{"formula": "MgGeN2", "sg": "R-3m", "case": "+3% biaxial strain in the (0001) plane", "xc": "PW91", "electron effective mass m* [m_0]": 0.40}